Computed values

According to HSE06, Rb2Li2TeSe in Imma (+1% uniaxial strain along [001]) has a calculated energy band gap of 3.03 eV.